Simulation summary

Al2CoTi (P4/mmm, no. 123) by DFT-LDA => near-Fermi-level density of states (DOS, window half-width ≈ 0.4 eV) 0.767 states/eV per atom
BiSc2Se (R-3m, no. 166) by r²SCAN+D3(BJ)-ATM => near-Fermi-level density of states (DOS, window half-width ≈ 0.4 eV) 0.482 states/eV per atom
Fe5Pt4Pd (P2/m), Al substituting for Fe (next to 4 Fe, 2 Pd and 6 Pt), 1 in 20 by r2SCAN meta-GGA (remark: doubtful) => substitution energy -1.72 eV
Ir2Ti2Mg(100) slab (P4/mbm, no. 127), t_film = 11.1 Å by HSE06 hybrid DFT => work function φ 3.93 eV
zirconium trisulfide (ZrS3) (P2_1/m, no. 11), Al on the Zr site, sublattice concentration 1/8 by r2SCAN meta-GGA => net magnetic moment of the simulation cell (spin only) 1 μ_B, maximum local spin moment 0.148 μ_B
double perovskite NiMnLa2O6(010) slab (P2_1/c, no. 14), t_film = 8.1 Å by PBEsol+DMFT => largest persistent d-electron local moment in the paramagnet 2.949 μ_B, largest instantaneous d-shell moment m_inst 3.145 μ_B
Ga5YLa4(101) slab (P4/mmm, no. 123), t_film = 7.2 Å by DFT-LDA => near-Fermi-level density of states (DOS, window half-width ≈ 0.2 eV) 0.881 states/eV per atom
GaAl4B7P12 (P3m1, no. 156), far configuration by HSE06 hybrid DFT => a 6.889 angstrom, lattice constant c 17.54 angstrom, d_min(Ga–Ga) 5.859 angstrom
BaBF5(100) slab (Pmn2_1, no. 31), t_film = 12.4 Å by sX-LDA (remark: doubtful: the run may have ended in a false, metastable or unconverged electronic or spin state) => computed minimum vertical band gap 9.211 eV
CdPb4Te5(100) slab (C2/m, no. 12), t_film = 3.9 Å by HSE06 hybrid DFT => E_vac − E_CBM 4.26 eV
tetragonal magnesium orthotitanate by LAK (remark: doubtful: it includes the strain energy of another functional's geometry) => ΔE_f -3.24 eV atom⁻¹ [measured: Mg2TiO4 (Fd-3m): formation enthalpy -2164 kJ/mol (298 K)]
La2Ni2Ga (P4/mbm), (100) surface, 10.8 Å film by HSE06 hybrid DFT => work function φ 2.51 eV
CoMn2(001) slab (I4_1/amd, no. 141), t_film = 5.2 Å by HSE06 hybrid DFT (remark: not the ground state) => computed VBM–CBM gap 0.00 eV
K2HOBr(100) slab (P2_1/m, no. 11), t_film = 12.6 Å by HSE06 hybrid DFT => computed minimum vertical band gap 4.758 eV
Cd2STe (P3m1, no. 156), neutral native Te interstitial, 36-atom simulation cell by DFT (PBEsol) => computed ε(lowest unoccupied) − ε(highest occupied) 0.106 eV
CaBa3Te4 (P2/c, no. 13) by DFT (PBEsol) => bulk elastic modulus 34 GPa
Nb2TaGe6 (C222, no. 21), Hf on the Ta site, sublattice concentration 1/4 by r2SCAN meta-GGA => substitution energy -0.72 eV
melilite-type MnSr2Ge2OS6, Sb on the Ge site, sublattice concentration 1/8 by PBEsol+DMFT (remark: not the ground state) => largest persistent d-electron local moment in the paramagnet 4.780 μ_B, largest instantaneous d-shell moment m_inst 4.804 μ_B
TlCdCsCl6 (P312, no. 149) by HISS => computed minimum vertical band gap 4.331 eV
ZnPt2Y (P4/mmm, no. 123), neutral Pt on the Zn site, 32-atom cell, μ_i = μ_i(pure element) by HSE06 hybrid DFT (remark: doubtful: it includes the strain energy of another functional's geometry) => E_form 0.12 eV
GaZn2Ca3 (P-3m1, no. 164) by TM (remark: doubtful: it includes the strain energy of another functional's geometry) => ΔE_f -0.23 eV atom⁻¹
AlAg(001) slab (Pmmn, no. 59), t_film = 4.7 Å by r2SCAN meta-GGA => mean distance to the closest neighbouring atom 2.636 angstrom, film thickness (nucleus to nucleus) 3.466 angstrom, separation of the closest pair of atoms 2.636 angstrom
CaRu2BGe2 (P4/mmm) by HSE06 hybrid DFT => near-Fermi-level density of states (DOS, window half-width ≈ 0.4 eV) 0.265 states/eV per atom
MoTiNb2C4 (I-4m2, no. 119) by PET-MAD-S 1.6 (machine-learned potential) => bulk elastic modulus 266 GPa